{"compound": "yttrium-doped TiO2 anatase (2 Y in place of titanium and 1 vacant oxygen site in 12 formula units)", "system": "lowest in energy of the arrangements tried, cell shape and volume relaxed, space group P1, parent anatase cell axes with a ≤ b", "method": "PBEsol on r2SCAN+rVV10 geometries", "remark": "not checked against measurements", "average Born effective charge of O along the a axis [e]": -3.00, "avg. O Born effective charge (BEC, bb component) [e]": -2.65, "average Born effective charge of O along the c axis [e]": -2.67}
{"compound": "amorphous ternary oxide containing indium and zinc in a mole ratio of 1 to 3", "system": "O atom (bonded to 1 In and 3 Zn; 3.60 Å from the defect) at interstitial H (charge +1; as a hydroxyl; nearest metals Zn at 2.3 Å, Zn at 2.4 Å, Zn at 2.5 Å, Zn at 2.6 Å and Zn at 2.7 Å)", "method": "r²SCAN", "remark": "not checked against measurements; a learned potential made the glass; without the cell's charged background, about 0.2 eV higher per unit of positive charge; with the core hole its sign may differ", "initial-state O 1s core-level shift (CLS) from the mean O binding energy in the defect-free film [eV]": 0.65, "defect-induced initial-state shift in the O 1s binding energy of the same atom [eV]": 0.64}
{"compound": "aqueous cleavage of the Sn-O bond of Sn(OH)3-OGa(OH)2(H2O) (a cluster model of an oxide of In, Ga, Zn or Sn, such as IGZO or ITO) by HF", "system": "1 M etchant, 3 more waters treated explicitly, bond from the metal to the incoming group forms first", "method": "PBE0-D3(BJ)/SMD//B3LYP-D4", "remark": "this method missed its lab check; includes the metal's uptake of water; the metal may hold too few waters; forms with a further bridge, which can be much lower, were left out", "relative Gibbs energy of the pre-reactive complex (25 °C, separated reactants as zero) [kJ/mol]": -57.1, "ΔG‡(TS1) vs. separated reactants (Sn–F formation, 25 °C) [kJ/mol]": -18.8, "G_rel of the intermediate after coordination of a new non-water ligand to the metal and before bond cleavage (25 °C, reference: separated reactants) [kJ/mol]": -84.2, "Gibbs free energy of TS2 (Sn–O bond cleavage) relative to the separated reactants at 25 °C [kJ/mol]": -35.4, "product-complex free energy at 25 °C, referenced to the free reactants [kJ/mol]": -72.5}
{"compound": "ZnO", "system": "complex formed by nitrogen replacing oxygen and copper replacing zinc (N(O)–Cu(Zn)), charge +2, spin 1, about Cs symmetry, nucleus: O with 4 Zn at 1.92 to 2.02 Å, 3.93 Å from the atom with the most spin", "method": "HSE", "CQ(¹⁷O) [MHz]": -0.47, "nuclear quadrupole coupling asymmetry η": 0.28, "net spin within the atom's Voronoi cell [electrons]": 0.000}